Simulation summary

We ran r2SCAN+U on MnPdTeO₆ (P-31c) and found that its density is 6.09 g/cm³ and its energy above competing phases is -5 meV/atom.

When Sc₅SbSe₄ (Immm) is calculated with r2SCAN+rVV10, the volume is 21 Å³/atom.

We ran Boltzmann equation in r2SCAN, with Mg's mass set to 65.4 on ordered Mg₀.₂₅Zn₀.₇₅Te (I-42m) (temperature: 300, mass of: Mg, mass: 65.4) and found that its share of the lattice thermal conductivity that is tunnelling between modes at 300 K by the Boltzmann equation in r2SCAN, with one element's mass changed is 1.00 %, its share of the heat-carrying phonons' scattering that is by four-phonon collisions at 300 K by the Boltzmann equation in r2SCAN, with one element's mass changed is 18.0 %, its free path beyond which half of the heat is carried at 300 K by the Boltzmann equation in r2SCAN, with one element's mass changed is 299.7 nm, its lattice thermal conductivity along a at 300 K by the Boltzmann equation in r2SCAN, with one element's mass changed is 11.91 W/(m K), its lattice thermal conductivity along b at 300 K by the Boltzmann equation in r2SCAN, with one element's mass changed is 11.91 W/(m K) and its lattice thermal conductivity along c at 300 K by the Boltzmann equation in r2SCAN, with one element's mass changed is 11.41 W/(m K).

We ran DFT-r2SCAN on PbTiS2 (R-3m) and found that its bulk modulus is 53 GPa.

When Y₆VO₁₂ (R-3) is calculated with DFT-r2SCAN, the formation energy is -3.5 eV/atom.

When Si₅O(PO₄)₆ (10-10) (R-3) is calculated with r2SCAN+rVV10 (remark: perhaps lowered by a distortion), the surface energy is 1.4 J/m2.

When Ba₃ThS₇ (Imm2) is calculated with r2SCAN+rVV10, the computed band gap is 2.1 eV.

We ran r2SCAN+rVV10 on AgZn₂AlSe₄ (I-42m) and found that its static permittivity behind the polarons is 9.0.